r²SCAN gives SrLiP (space group P63/mmc) a vibrational free energy (50 K) of 41 meV/atom, a vibrational free energy (100 K) of 38 meV/atom, a vibrational free energy (200 K) of 22 meV/atom, a vibrational free energy (298 K) of -3 meV/atom, a vibrational free energy (600 K) of -122 meV/atom and a vibrational free energy (1000 K) of -337 meV/atom.
r²SCAN and r²SCAN+rVV10 predicts that Ba2InSbTe5 (space group Pnma) has a highest polar longitudinal frequency of 188 cm-1.